Computed values

r²SCAN+D4 run on trigonal AlInBP₃ (P3m1, No. 156), (112̄0) facet, t_film = 7.4 Å finished: conduction band minimum below the vacuum level = 4.33 eV
HSE06 run on A15 Nb₃Si (Pm3̄n, No. 223), substitutional Hf on the Nb site (HfNb), on 1 of 24 sublattice sites (remark: doubtful: the cells may differ in a second way, such as a distortion that only some of them made, so their differences needn't come from the stated change) finished: electronic density of states near the Fermi level (within about 0.4 eV) = 0.775 states/eV per atom
HSE06 run on rhombohedral TlVF₂ (R3̄m, No. 166), (112̄0) facet, t_film = 8.2 Å finished: magnetization M = 0.75 Bohr magnetons per atom
HSE06 run on Ta10Nb3 (P-1) finished: electronic density of states near the Fermi level (within about 0.4 eV) = 1.095 states/eV per atom
HSE06 run on tetragonal RaPo₃ (P4/mbm, No. 127) finished: theoretical largest energy gap near the Fermi level = 1.284 eV, theoretical HOMO-LUMO gap = 1.284 eV
rVV10 run on orthorhombic SnZrS₂Se₂ (Pmn2₁, No. 31), freestanding sheet, thickness 1 layer finished: ionization energy = 6.31 eV
SevenNet-0+D3(BJ) (machine-learned potential) run on trigonal Bi₃TeS₂ (P3̄m1, No. 164), neutral Bi vacancy defect (VBi) (next to 6 S), 48 atoms per supercell, pure elements as reference finished: defect formation enthalpy ΔH_f = 1.95 eV
r2SCAN run on tetragonal AgNbZr₂ (P4/mmm, No. 123), (110) facet, t_film = 4.8 Å finished: mean distance to the closest neighbouring atom = 2.771 Å, slab thickness between the outermost nuclei = 2.529 Å, shortest nearest-neighbor distance = 2.730 Å
rVV10 run on rhombohedral ZrSHBr (R3m, No. 160), freestanding sheet, 2L finished: cleavage energy = 0.52 J m⁻²
r2SCAN run on orthorhombic BiLa₄Mg₄Sb₃O₂ (Amm2, No. 38) finished: mean atomic volume = 23.7 Å³ per atom
r2SCAN run on TiCu3S4 (I-42m), neutral Ti vacancy, 32-atom cell finished: electronic density of states near the Fermi level (within about 0.4 eV) = 0.709 states/eV per atom
PBEsol run on monoclinic Hg₃Cd₂Se₂Te₃ (Cm, No. 8), neutral Se-on-Te antisite defect (SeTe) (next to 1 Cd and 3 Hg), 30 atoms per supercell, pure elements as reference finished: defect formation enthalpy ΔH_f = -0.21 eV
MACE-MPA-0 (machine-learned potential) run on monoclinic Al₃Ga₄InAs₈ (Pm, No. 6), substitutional Si on the Ga site (SiGa) (site 4 of 4), on 1 of 16 sublattice sites finished: ΔE_sub = 0.85 eV
PBEsol run on tetragonal AlNi₉Ta₂ (P4/mmm, No. 123), substitutional Mn on the Ta site (MnTa), on 1 of 8 sublattice sites finished: spin polarization near the Fermi level = 2.27 %, net magnetic moment of the simulation cell (spin only) = 5.051 μ_B, largest atomic spin magnetic moment = 3.655 μ_B
vdW-DF-cx run on L10 PtNi (P4/mmm, No. 123), substitutional Cd on the Pt site (CdPt), 12.5% Cd doping finished: electronic density of states near the Fermi level (within about 0.4 eV) = 1.530 states/eV per atom
HSE06 run on Cd8S3Se5 (P3m1), Br substituting for Se (site 2 of 5), 1 in 15 finished: theoretical HOMO-LUMO gap = 0.000 eV
PET-OMat-S (machine-learned potential) run on monoclinic Au₂NiLa₂ (C2/m, No. 12) finished: mean atomic volume = 24.5 Å³ per atom
PET-OMat-S (machine-learned potential) run on trigonal Al₂Ti₈C₃N₃ (P3m1, No. 156) finished: single-crystal elastic constant C44 = 127.8 GPa, ν_H = 0.209
BEEF-vdW run on cubic ZnRhIrSi (F4̄3m, No. 216), (110) facet, t_film = 4.2 Å finished: theoretical band gap E_g = 0.00 eV
r²SCAN+rVV10 run on orthorhombic Ti₅Te (Cmmm, No. 65), neutral O interstitial (Oᵢ), 36-atom simulation cell, Ti-rich chemical potentials finished: defect formation enthalpy ΔH_f = -5.61 eV
PBEsol run on monoclinic Cu₈YMg₃ (Cm, No. 8), neutral Cu vacancy defect (VCu) (site 4 of 4), 36 atoms per supercell, pure elements as reference finished: defect formation enthalpy ΔH_f = 1.36 eV
PBEsol+DMFT run on cubic Pd₇Ca (Fm3̄m, No. 225), neutral Pd vacancy defect (VPd) (next to 12 Pd), simulation box of 32 atoms finished: highest long-lived on-site d-electron moment in the paramagnetic (PM) phase = 0.091 μ_B, instantaneous d-shell moment (maximum over sites) = 0.690 μ_B
r2SCAN run on cubic AlRhY₄ (F4̄3m, No. 216), substitutional Ag on the Rh site (AgRh), on 1 of 4 sublattice sites finished: ΔE_sub = 1.70 eV
HSE06 run on rhombohedral MoZrN₂ (R3̄, No. 148), neutral Mo vacancy defect (VMo) (site 2 of 2), simulation box of 48 atoms (remark: doubtful: a reported test of magnetic order or of stability may not show what is said of it) finished: electronic density of states near the Fermi level (within about 0.4 eV) = 0.237 states/eV per atom